Calculated properties

r²SCAN with HSE06 band edges predicts that Sb substituting for Sn in hafnium nickel tin half-Heusler (under the most favorable growth conditions for the defect) (remark: further charges may be stable; Its formation energy is below zero at every Fermi level, so either the crystal takes up this defect in bulk, or a competing phase that would limit it isn't listed) has a formation energy with Fermi level in mid gap of -0.58 eV.
r²SCAN+rVV10 with HSE06 band edges predicts that a native As interstitial in Ga4Sb3As (space group P-43m, no. 215) (under the most favorable growth conditions for the defect) has a formation energy with Fermi level in mid gap of 2.93 eV.
r²SCAN with HSE06 band edges gives Zn substituting for Cu in anti-ReO3 copper nitride (atomic chemical potentials pinned by the products of host decomposition) a formation energy with Fermi level in mid gap of 0.33 eV.
r²SCAN+rVV10 with HSE06 band edges predicts that Mg substituting for Al in AlSr2GeP (space group P2_1/m, no. 11) (under the most favorable growth conditions for the defect) has a formation energy with Fermi level in mid gap of 0.77 eV.
r²SCAN with HSE06 band edges predicts that Eu substituting for Zn in Zn2GeSiN4 (space group P2_1, no. 4) (2a site (0.08, 0, 0.37), in equilibrium with the host's decomposition products) has a formation energy with Fermi level in mid gap of 2.73 eV.
r²SCAN+rVV10 with HSE06 band edges predicts that Se on Hg's site in MgHg2Se3 (space group Imm2) (in the growth that favours it most) (remark: further charges may be stable) has a formation energy with Fermi level in mid gap of 1.51 eV.
r²SCAN with HSE06 band edges predicts that a H interstitial defect in yttrium fluoride (space group P6_3/m, no. 176) (under the most favorable growth conditions for the defect) has a formation energy with Fermi level in mid gap of 1.82 eV.
r²SCAN with HSE06 band edges gives Si substituting for Ga in Ga4Y2Sr6O15 (space group C2, no. 5) (4c site (0.01, 0.51, 0.23), most favorable growth conditions for this defect) (remark: further charges may be stable) a formation energy with Fermi level in mid gap of -0.56 eV.